Simulation summary

Crystal	Space group	Case	Method	Calculated direct band gap [eV]
orthorhombic thallium(I) orthovanadate	Imm2, no. 44	uniaxial strain ε = +1.5% along [100]	GW (G0W0@HSE06)	4.249
monoclinic GeHfN4Sn2	Cm, no. 8	+3% strain along [010], no Poisson relaxation	TASK	2.532
orthorhombic BeCdSeTe	Pmm2, no. 25	-	r2SCAN+D3(BJ)	1.504
orthorhombic HgPbS2	Pmc2_1, no. 26	fixed CdHgS2 cell	evGW@r2SCAN	1.516
orthorhombic Cd3Mg2S4Se	Imm2, no. 44	(001)-plane biaxial strain: +0.75%	HSEsol	2.502
SiGe	Fmmm	at 3 GPa	HSE	0.682
AlNbO4	Cmmm	-	GW (G0W0@PBEsol)	3.184
tetragonal Ag2FH2Rb	I4/mmm, no. 139	-	TM	1.101